Task: estimate the rev-vdW-DF2 result for the reaction SiF3* → SiF2* + F* on Ni/Si-terminated NiSi(111) (remark: not checked against measurements).
Answer: ΔEr (each adsorbed species calculated separately) -0.27 eV

Task: estimate the DFT-r2SCAN result for random fcc Al0.917Si0.083 alloy sheared on (111) by half of 1/6[11-2] (without segregation) (remark: rough).
Answer: dilatation normal to the fault 0.11 Å